Within DFT (PBEsol), monoclinic Lu₇InO₁₂ in Pm (remark: without LO-TO splitting) is found to have a top optical phonon of 613 cm⁻¹.

Within DFT (PBEsol), orthorhombic Rh₃In₄ in Cmmm (remark: without LO-TO splitting) is found to have a top optical phonon of 216 cm⁻¹.